Calculated properties

GGA-PBE run on rhombohedral Li2TaNbO6 [R3], under uniaxial strain of +1% in the [0001] direction (remark: doubtful) finished: me* = 1.50 m₀
GGA-PBEsol run on tetragonal CsKSn2I6 [P4/mmm] finished: V/N = 46.5 Å3/atom
GGA-PBE run on tetragonal RuIrNiAl3 [P4mm] finished: formation energy per atom = -0.79 eV atom⁻¹
revPBE run on C15 NbCr2 [Fd-3m] finished: electronic DOS in a window of about ±0.2 eV centered on the Fermi energy = 1.117 states/eV per atom
GGA-PBEsol run on orthorhombic In3GaAs3P [Amm2] finished: isotropic shear modulus μ (Hill approximation) = 30.08 GPa, Young's modulus (Voigt–Reuss–Hill average) = 77.43 GPa, ν_VRH = 0.287, theoretical Vickers hardness (Hv, empirical model) = 4.542 GPa, longitudinal wave speed cL in a polycrystal = 4.345 km/s, shear sound speed (polycrystalline) = 2.375 km/s
GGA-PBEsol run on monoclinic TaW2Mo3 [Pm] finished: unit cell dimension a = 2.743 angstrom, unit cell dimension b = 4.463 angstrom, unit-cell parameter c = 7.746 angstrom, ρ = 14.65 g/cm3, average nearest-neighbor distance = 2.707 angstrom, β (conventional cell) = 90.14 deg
SevenNet-0 (machine-learned potential) run on cubic TaW3 [Fm-3m] finished: formation energy per atom = -0.21 eV atom⁻¹
optB88-vdW run on GeSe, sheet, -1.6% uniaxial strain in its plane, at right angles to a shortest lattice vector finished: calculated smallest valence-to-conduction band gap at the same k-point = 2.437 eV
SevenNet-l3i5 (machine-learned potential) run on trigonal PbSi2CGe2 [P3m1] finished: V/N = 19.0 Å3/atom
rev-vdW-DF2 run on cubic Cs2PdAgF6 [Fm-3m] finished: electronic DOS in a window of about ±0.2 eV centered on the Fermi energy = 0.394 states/eV per atom
GGA-PBE run on hexagonal BaZrCo2Zn8 [P-6m2], without spin polarization finished: electronic DOS in a window of about ±0.4 eV centered on the Fermi energy = 0.817 states/eV per atom, ΔE vs. the FM-initialized calculation = 28.08 meV per Co atom
PET-OMAD-S (machine-learned potential) run on orthorhombic titanium monoboride (TiB) [Pnma], ε_biax = -0.8% in the (001) plane finished: energy relative to the unstrained structure = 1.935 meV atom⁻¹, mean biaxial stress (tension positive) = -3.738 GPa